1. amorphous Hf₀.₅₉La₀.₄₁O₁.₁₁₃N₀.₄₅₅: r2SCAN (remark: a learned potential made the glass) static dielectric constant 22.831